| compound | case | theory | spin multiplicity of the lowest electronic state |
|---|---|---|---|
| gaseous TiCp2 | name: bis(cyclopentadienyl)titanium | ωB97M-V//ωB97X-D3(BJ) | 3 |